First-principles data

When Mg4LaCa (space group Imm2) is calculated with r²SCAN, the wavelength of the dip in R(λ) is 400 nm and the reflectance at the dip is 47 %. We ran r²SCAN+rVV10 on Au2PdSb6 (space group P-31m) and found that its elastic stiffness C11 is 130 GPa, its elastic stiffness C12 is 64.0 GPa, its elastic stiffness C13 is 65.0 GPa, its elastic stiffness C33 is 103 GPa, its elastic stiffness C44 is 41.0 GPa and its elastic stiffness C15 is -8.6 GPa. We ran HSE on Sr3NiGe2O8 (space group P-3m1) and found that its theoretical E_g is 5.25 eV. When NiRbFr2F6 (space group I4/mmm) is calculated with r²SCAN+U, the electron effective mass in the ab plane is 3.3 mₑ. When GaSrNaP2 (space group C2/m) is calculated with r²SCAN+rVV10, the energy separation between the two highest valence bands is 0.10 eV. We ran r²SCAN shifted to the HSE06 gap with spin–orbit coupling on Sr5PoSe4 (space group I4/m) and found that its n(0) is 2.25, its electronic contribution to the dielectric constant is 5.06, its RI at 589 nm is 2.40, its zero-frequency electronic birefringence Δn(0) is 0.000, its Δn at 589 nm is 0.001 and its photon energy at which the direct absorption coefficient reaches 1 μm⁻¹ is 2.72 eV. We ran r²SCAN on AlBaGeF (space group P4/nmm) and found that its imaginary dielectric function ε_2 (interband only) at 0.5 eV is 0.29, its imaginary dielectric function ε_2 (interband only) at 0.75 eV is 4.8, its imaginary dielectric function ε_2 (interband only) at 1 eV is 1.6, its imaginary dielectric function ε_2 (interband only) at 1.25 eV is 1.8, its imaginary dielectric function ε_2 (interband only) at 1.5 eV is 1.4 and its imaginary dielectric function ε_2 (interband only) at 2 eV is 1.9. When Bi4Ca3Ba2 (space group P2_1/c) is calculated with r²SCAN+rVV10, the energy separation between the two highest valence bands is 0.00 eV. When FeNi3 (space group R-3m) is calculated with r²SCAN, the unscreened Drude ħω_p is 6.85 eV, the minimum unscreened plasma energy over polarizations is 5.94 eV, the lowest-energy plasmon is 11.58 eV, the −Re(ε)/Im(ε) at a wavelength of 633 nm is 0.41, the solar absorptance at zero transmittance is 30 % and the luminous transmittance T_lum for a 10 nm thin film is 18 %. We ran r²SCAN on RuLa2 (space group P4_2/mnm) and found that its mean imaginary dielectric constant ε₂ due to interband transitions at wavelengths of 800 to 2500 nm is 39. When Mn12O5F19 (space group P1) is calculated with r²SCAN+U, the Mn 3d PDOS at E_F (states/eV/Mn atom) is 0.34, the O 2p PDOS at E_F (states/eV/O atom) is 0.46 and the F 2p PDOS at E_F (states/eV/F atom) is 0.061. When barium ditelluride (space group Pnma) is calculated with HSE, the theoretical E_g^dir is 1.07 eV, the theoretical band gap including spin-orbit coupling is 0.75 eV and the theoretical E_g^dir (with SOC) is 0.81 eV.